DFT results

a-Fe61Co19Zr14B6 by DFT-r2SCAN (remark: a learned potential made the glass) → harmonic lattice specific heat CV at 100 K 0.234 kJ/(kg K), harmonic lattice specific heat CV at 150 K 0.311 kJ/(kg K), harmonic lattice specific heat CV at 200 K 0.351 kJ/(kg K), harmonic lattice specific heat CV at 250 K 0.374 kJ/(kg K), harmonic lattice specific heat CV at room temperature 0.388 kJ/(kg K), harmonic lattice specific heat CV at 400 K 0.403 kJ/(kg K)
glassy Si0.72B0.11Al0.1La0.07O0.969N0.594 by r²SCAN+rVV10 (remark: a learned potential made the glass) → electronic dielectric constant 3.00, static dielectric constant 7.15